## Ti<sub>4</sub>Sr<sub>3</sub>BaO<sub>12</sub> [P4/mmm, No. 123]
DFT (r2SCAN) results
net magnetization: 0.0 μ_B/atom

## Ga<sub>3</sub>GeS<sub>3</sub> [R-3m, No. 166]
r²SCAN+D4 results
net magnetization: 0.0 μ_B/atom

## La2EuAl2O7 [I4/mmm]
DFT (r2SCAN) results
remark: the magnetic order is undecided
net magnetization: 0.6 μ_B/atom

## Pb3Te2Se [P-3m1]
r²SCAN+rVV10 results
net magnetization: 0.0 μ_B/atom